wurtzite-phase AlN in which 2.08% of the anions are replaced by carbon and 2.08% by oxygen (fully relaxed Al₄₈CN₄₆O supercell, single-domain) was studied in PBEsol (remark: the same calculation in r2SCAN+rVV10 missed its lab check), where its d33 equals 5.8 pm/V, its d31 equals -2.5 pm/V, its d15 equals -2.9 pm/V and its substrate-clamped piezoelectric response d33,f along c equals 4.28 pm/V. the Si-N bond-breaking reaction in wet etching of silicon nitride (modeled as a Si(NHSiH₃)₂F-NHSiH₃ cluster) by aqueous HF₂⁻ with NH₄⁺ (associative route in 1 M pre-associated etchant with 3 extra explicit solvent waters) was studied in LC-ωPBE-D3(BJ)/SMD//B3LYP-D4 (remark: this method missed its lab check; the change with temperature is unreliable; ωB97M-V's Si-N barriers are far below those from measured etch rates), where its log10 of the reaction rate per bond in 1/s from the Eyring equation at 80 °C with the preassociated etchant complex at 1 M equals 3.4. the aqueous cleavage of the Si-H bond of Si(OSiH3)2(SiH3)-H (a cluster model of silicon's native oxide) by F⁻ (3 further explicit waters, etchant at 1 mol/L, associative path) was studied in LC-ωPBE-D3(BJ)/SMD//B3LYP-D4 (remark: this method missed its lab check; the change with temperature is unreliable), where its common logarithm of the transition-state theory (TST) rate per bond per second in 1 molar etchant at 80 °C equals -0.3. The ligand transfer F* + Hacac → acac* + HF, which hands acac to a top Hf atom (originally bonded to 5 F and 3 O) on F-terminated m-HfO₂(1̄11) (18.3 F nm⁻²) (periodic surface cell, 1.31 nm² in area) was studied in HSE06-D3(BJ)//r²SCAN+rVV10 (remark: not checked against measurements; the starting site has a lower form; the surface is metastable, as it has a lower form), where its initial-state adsorption energy E_ads (negative values indicate binding) equals -1.48 eV and its energy change of reaction, separated reactants to products after desorption equals -0.63 eV. Within PBEsol on r²SCAN+rVV10 geometries, (0001)-oriented wurtzite Al₀.₆₇Sc₀.₃₃N between shorted (111)-oriented platinum electrodes (8 cation planes thick, ordered alloy with zigzag chains of the rarer cation, fcc Pt strained to fit the film, single domain, with 1 N added for each outermost cation at its top interface, polarized toward the top interface) (remark: not checked against measurements) is found to have an E⊥ in the film (normal to the film plane, negative if opposing P) of -0.1 MV/cm. Within r²SCAN on r²SCAN+rVV10 geometries, one H2 molecule in amorphous SiBCN with 8% H (modelled as Si28B24N54C8H10) (at one cell's bottleneck, in a ring of 4 Si, 5 B and 9 N atoms, centred 1.78 Å from the nearest atom of the undisturbed glass, closest contact H to H 1.84 Å) (remark: not checked against measurements; the glass is a bond-switching model; for the intact gas, which may also react with the glass) is found to have an ETS − E_gas for permeation (TS: highest point of the easiest path through the glass, gas: free-gas reference state) of 0.19 eV and a migration barrier from the lowest-energy site to the highest saddle point on the most favorable path through the glass of 0.26 eV. A surface O atom (bonded to 2 Si, and to Hf of the adsorbate; 1.5 Å below the adsorbate-free surface's top heavy atom; one of 2 alike) beside intact adsorbed HfI4 on non-crystalline SiO₂ carrying 4.1 Si-CH₃ terminations per nm² of surface (0.69 nm⁻² coverage) was studied in r²SCAN ΔSCF on r²SCAN+rVV10 geometries (remark: its lab check passed, but had no case like this; one small patch, and a learned potential made the glass; at best metastable, as a reacted form is lower), where its binding energy Eb of the oxygen 1s level with respect to the vacuum level of the surface without adsorbates (calibrated to one measured line) equals 537.79 eV, its ΔEB(O 1s) relative to the substrate line equals 0.45 eV, its initial-state component of the O 1s binding energy shift with respect to the substrate line equals 0.80 eV and its final-state term of ΔEB(O 1s) relative to the substrate peak equals -0.35 eV. Within RPBE ΔSCF on r²SCAN+rVV10 geometries, a surface Ru atom (bonded to 9 Ru, and to Cl of the adsorbate; level with the adsorbate-free surface's top heavy atom; one of 3 alike) beside reacted SiMe3Cl (split into C3H9Si (on Ru) and Cl (on Ru)) on clean Ru(0001) (0.99 nm⁻² coverage) (remark: its lab check passed, but had no case like this; other products may be lower) is found to have a Ru 3d5/2 core-level binding energy relative to EF (calibrated against one experimental peak) of 279.73 eV and a ΔEB(Ru 3d5/2) relative to the substrate line of -0.27 eV. Within scalar-relativistic CCSD(T), the titanium–nickel neutral-atom pair in isolation (lowest electronic state found, head-on collision, vs. center-of-mass energy) (remark: not checked against measurements) is found to have a minimum interatomic separation R_min in a collision at 1 eV of 1.549 Å, a minimum interatomic separation R_min in a collision at 3 eV of 1.469 Å, a minimum interatomic separation R_min in a collision at 10 eV of 1.307 Å, a minimum interatomic separation R_min in a collision at 30 eV of 1.130 Å, a minimum interatomic separation R_min in a collision at 100 eV of 0.906 Å and a minimum interatomic separation R_min in a collision at 300 eV of 0.699 Å. Within PBEsol, wurtzite AlN alloyed with Sr and Ge at 4.17% and 4.17% of the cation sites, respectively (fully relaxed, single Al₄₄Sr₂Ge₂N₄₈ SQS, single domain) (remark: not checked against measurements) is found to have a piezoelectric stress constant e33 of 1.55 C/m², a piezoelectric stress constant e31 of -0.55 C/m², a piezoelectric stress constant e15 of -0.39 C/m² and a piezoelectric modulus e31,f of a laterally clamped film of -1.04 C/m². the cobalt–zinc neutral-atom pair in isolation (interaction energy as a fraction of the bare internuclear repulsion, lowest state identified) was studied in scalar-relativistic r²SCAN (remark: not checked against measurements; r2SCAN's free Co atom has a configuration that isn't the lowest in CCSD(T)), where its screening function φ(1.5 Å) equals 0.00107, its screening function φ(1.6 Å) equals 0.000671, its screening function φ(1.8 Å) equals 0.000189, its screening function φ(2 Å) equals -4.38e-05 and its screening function φ(2.2 Å) equals -0.000142. Within harmonic transition-state theory on r²SCAN+rVV10//rev-vdW-DF2, the step in which adsorbed W(OH)F₄ and adsorbed H react to give adsorbed WF₄ and adsorbed H₂O on W(110) (remark: the same calculation in rev-vdW-DF2 missed its lab check on barriers; the saddle is only one stage's, and another may be higher; DFT didn't follow the whole path) is found to have a 200 °C forward rate constant per site at unit coverages, log10(k/s⁻¹) of -7.3, a 300 °C forward rate constant per site at unit coverages, log10(k/s⁻¹) of -3.7, a 400 °C forward rate constant per site at unit coverages, log10(k/s⁻¹) of -1.2 and a log10 of the reverse reaction rate per site in s⁻¹ at unit coverages and 300 °C of 4.7. Lu-doped wurtzite AlN with Lu on 16.7% of cation sites ((0001) film, +2% biaxial strain, one Al₄₀Lu₈N₄₈ SQS) was studied in r²SCAN+rVV10 (remark: this method missed its lab check), where its square of the thickness-mode electromechanical coupling factor kt equals 17.6 %. an isolated pair of neutral He and Tc atoms (lowest electronic state found, positive if the Tc end is positive) was studied in scalar-relativistic r²SCAN, where its dipole moment at R = 0.07 Å equals -0.84 D, its dipole moment at R = 0.1 Å equals 0.30 D, its dipole moment at R = 0.125 Å equals 0.32 D, its dipole moment at R = 0.15 Å equals 0.34 D, its dipole moment at R = 0.2 Å equals 0.37 D and its dipole moment at R = 0.25 Å equals 0.42 D. Within HSE06, a carbon-on-aluminum substitution neighboring a nitrogen-on-oxygen substitution in α-alumina (charge -1, spin 1/2, about C1 symmetry, nucleus: Al with 6 O at 1.75 to 2.12 Å, 3.15 Å from the atom with the most spin) (remark: this charge is never the stable one; the isotropic part lacks core polarization) is found to have a smallest-magnitude principal component of A(²⁷Al) of 16.0 MHz, a principal ²⁷Al hyperfine coupling of second-largest magnitude of 16.2 MHz and a principal ²⁷Al hyperfine coupling of largest magnitude of 20.3 MHz. Within PBE0-D3(BJ)//ωB97X-D3(BJ), the gas-phase dissociation TiF3(NMe2) → TiF2(NMe2) + F (remark: not checked against measurements) is found to have a bond dissociation energy D_0 of 5.71 eV. Within a collision-limit estimate on PBE0-D3(BJ), the gas-phase reaction YCl3(OMe2) → YCl3 + Me2O (remark: not checked against measurements) is found to have a log10 of an upper bound on the high-pressure rate constant in s⁻¹ at 200 °C of 2.8, a log10 of an upper bound on the high-pressure rate constant in s⁻¹ at 300 °C of 5.3 and a log10 of an upper bound on the high-pressure rate constant in s⁻¹ at 400 °C of 7.1. Within r²SCAN-D4//ωB97X-D3(BJ), the gas-phase reaction Hf(MeCp)2(CH3)2 + Si(OH)(NH2)3 → Hf(OSi(NH2)3)(MeCp)(CH3)2 + MeCpH (second reactant: a molecular model of a silanol on nitride; surface modeled: silicon nitride; MeCpH: 1-methylcyclopentadiene) (remark: not checked against measurements) is found to have a 298 K reaction enthalpy of -13.4 kJ mol⁻¹. A neutral C atom on Si's site in clean Si(001)-2×1, strained by −3.0% in its plane (simulation box cross-sectional area: 2.22 nm2) was studied in r²SCAN+rVV10, where its change in the cell's outward dipole (with C in the top atomic layer, from the slab with C in the ninth atomic layer) equals 0.05 e Å, its change in the cell's outward dipole (with C in the second atomic layer, from the slab with C in the ninth atomic layer) equals -0.03 e Å, its change in the cell's outward dipole (with C in the third atomic layer (between the dimer rows), from the slab with C in the ninth atomic layer) equals -0.04 e Å, its change in the cell's outward dipole (with C in the fourth atomic layer (between the dimer rows), from the slab with C in the ninth atomic layer) equals -0.02 e Å, its change in the cell's outward dipole (with C in the fourth atomic layer (under a dimer row), from the slab with C in the ninth atomic layer) equals 0.01 e Å and its change in the cell's outward dipole (with C in the sixth atomic layer, from the slab with C in the ninth atomic layer) equals 0.02 e Å. Within HSE06 on r²SCAN+rVV10 geometries, Sr-doped monoclinic HfO₂ (P21/c) with Sr on 3.12% of cation sites and charge-compensating vacancies on 1.56% of O sites (lattice-matched to the polar phase's (111) plane under +1% biaxial strain, own minimum-energy orientation, cation disorder from a single Hf₃₁SrO₆₃ SQS) (remark: not checked against measurements) is found to have a HOMO offset relative to the polar Pca2_1 film, with levels aligned at the anions of -0.04 eV and an E_CBM − E_CBM(polar Pca21 film), aligned at the anions of -0.05 eV. An In atom (bonded to 5 O; 3.74 Å from the defect) at an O vacancy holding one H (charge -1; as H on metal; the missing O was bonded to 1 In and 2 Zn; nearest metals Zn at 1.9 Å, In at 2.2 Å, Zn at 2.4 Å, Ga at 3.0 Å and Zn at 3.5 Å) in amorphous form of InGaZnO₄ was studied in LAK on r²SCAN geometries (remark: such values missed their lab check, which had only other elements; a learned potential made the glass; metals trap two of the electrons, and in HSE06 such forms are almost never as stable as charge +1), where its ¹¹⁵In NMR quadrupolar coupling parameter C_Q equals 217 MHz. scission of Al(CH₃)ClF* into Al(CH₃)F* and Cl* on γ-TiAl(110) terminated by Al was studied in optB88-vdW//rev-vdW-DF2 (remark: the same calculation in rev-vdW-DF2 missed its lab check), where its forward activation barrier from the adsorbed reactant equals 0.26 eV and its apparent activation energy relative to the gas-phase reactant equals -1.56 eV. Within HSE06 on r²SCAN geometries, a Ga atom (neighbours O at 1.89, 1.93, 1.95, 2.07 and 2.31 Å; H at 1.70 Å; nearest metal In at 3.21 Å; 1.7 Å from the defect) at interstitial H (charge -1; as H on metal; nearest metals Ga at 1.7 Å, In at 2.0 Å, Ga at 2.7 Å, In at 3.3 Å and In at 3.3 Å) in a-In-Ga-O (cation ratio In:Ga = 1:1) (remark: such values missed their lab check; a learned potential made the glass; usually not the lowest form at this charge; the sign means little, as η is near 1) is found to have a ⁷¹Ga quadrupolar coupling constant C_Q of -18.0 MHz and an electric-field-gradient (EFG) asymmetry η of 0.93. gaseous MgCp(NHMe) (name: (cyclopentadienyl)(methylamido)magnesium) was studied in B2GP-PLYP-D3(BJ)//ωB97X-D3(BJ) (remark: not checked against measurements; the ion is at best metastable), where its electron affinity (adiabatic) equals -0.02 eV and its anion vertical detachment energy equals 0.56 eV.